Calculated properties

HSE06 hybrid DFT gives Gd2NpN4 (space group Pbam) a calculated band gap of 2.19 eV. r2SCAN meta-GGA gives ZrPtSb (space group Pnma) a calculated band gap of 0.00 eV. HSE06 hybrid DFT predicts that K2UI2Cl4 (space group C2/m) has a calculated band gap of 2.83 eV. HSE06 hybrid DFT predicts that Y6ZnS5 (space group C2/m) has a calculated band gap of 0.00 eV. HSE06 hybrid DFT gives CsTaSiS5 (space group P-1) a calculated band gap of 1.65 eV. HSE06 hybrid DFT gives Cs2NaIrH6 (space group P-3m1) a calculated band gap of 3.88 eV. HSE06 hybrid DFT predicts that Ag3InTiTe4 (space group P-43m) has a calculated band gap of 1.85 eV. HSE06 hybrid DFT predicts that FrAuUTe3 (space group Cmcm) has a calculated band gap of 1.31 eV. HSE06 hybrid DFT predicts that C3H18N3Na3O9S3 (space group R-3) has a calculated band gap of 4.20 eV. HSE06 hybrid DFT gives Y2ZnSi2 (space group C2/m) a calculated band gap of 0.00 eV. HSE06 hybrid DFT gives Pu2Ti2O5Se2 (space group I4/mmm) a calculated band gap of 0.00 eV. HSE06 hybrid DFT gives IrInH6 (space group C2) a calculated band gap of 3.48 eV.